Simulation summary

hexagonal Na₂O₂ (P6̄2m, hexagonal), ion: Na, by: vacancy, directions: 1 by a learned potential (on structures that it relaxed and DFT didn't) → migration barrier for Na by vacancies along the easiest path, by a learned potential 0.49 eV
cubic CoO (Fm3̄m, cubic), double counting: following, kelvin: 1200 by PBEsol+DMFT at 1200 K, paramagnetic → paramagnet's gap by DMFT 3.1 eV, paramagnet's largest lasting local moment along one axis by DMFT 2.9 μB, largest instantaneous local moment along one axis by DMFT 2.89 μB
hexagonal Ta₅Ge₃C (P6₃/mcm, hexagonal) by PBEsol → density 14.06 g/cm³, states at Fermi level 0.31 per eV per atom
trigonal AlMgCsCl₆ (P312, trigonal) by r2SCAN+rVV10 → magnetic moment 0.00 μB/atom
Pb2V3O9 (P1) by r2SCAN+U → density 6.19 g/cm³, energy above competing phases 0 meV/atom
orthorhombic RhMnCuO₄ (Imma, orthorhombic) by r²SCAN → density 6.46 g/cm³, energy above competing phases -9 meV/atom, cohesive energy 4.75 eV/atom
TbCrO4 (Cmc21) by r2SCAN+U → formation energy -2.67 eV/atom
orthorhombic Ga₄FeN₅ (Cmc2₁, orthorhombic) by r2SCAN+rVV10 → density 5.95 g/cm³, energy above competing phases 23 meV/atom, cohesive energy 4.69 eV/atom
cubic Cs₂LuReC₆N₆ (Fm3̄m, cubic), spin polarisation off by r²SCAN → formation energy -0.54 eV/atom
monoclinic MoSrBa₂O₆ (C2/m, monoclinic) by TASK → computed excess of the least direct gap over the band gap in TASK 0.13 eV
tetragonal TcZrBa₂O₆ (I4/mcm, tetragonal) by r²SCAN → formation energy -3.00 eV/atom
monoclinic Na₂TeO₄ (P2/c, monoclinic) by PBE → formation energy -1.34 eV/atom [experimental value: Na2TeO4 (phase not stated): formation enthalpy -313 kcal/mol (298 K)]